First-principles data

Crystal; Symmetry; Case; Theory; Result
cubic RhW₂; Fd-3m; at the lattice parameters of Cr₂Rh; HSE06 hybrid DFT; lowest optical phonon at the zone centre (negative if imaginary) -26.87 cm⁻¹
rhombohedral C₂MgMnO₆; R-3; biaxially strained by -0.5% in the (10-10) plane; HSE06 hybrid DFT; lowest optical phonon at the zone centre (negative if imaginary) 177.9 cm⁻¹
RuRh2Pt; I-4m2; +1% uniaxial strain along [001]; PET-OMat-S (machine-learned potential); lowest optical phonon at the zone centre (negative if imaginary) 143.4 cm⁻¹
trigonal Au₂La₂PSb; P3m1; -; PET-OMat-S (machine-learned potential); lowest optical phonon at the zone centre (negative if imaginary) 60.51 cm⁻¹
Ti2Rh; I4/mmm; -3% uniaxial strain along [001]; HSE06 hybrid DFT; lowest optical phonon at the zone centre (negative if imaginary) 182.4 cm⁻¹
tetragonal Ag₈W; I4/mmm; -; DFT (PBEsol); lowest optical phonon at the zone centre (negative if imaginary) -43.80 cm⁻¹
rhombohedral AlIn₄N₅; R3m; -; PET-OMat-S (machine-learned potential); lowest optical phonon at the zone centre (negative if imaginary) 55.67 cm⁻¹
cubic AsBa₂O₆Ta; Fm-3m; -; DFT (PBEsol); "lowest optical phonon at the zone centre (negative if imaginary) -154.1 cm⁻¹; mean electronic relative permittivity 6.184; long-wavelength refractive index (mean over directions) 2.487; birefringence (extraordinary less ordinary index) 0.000"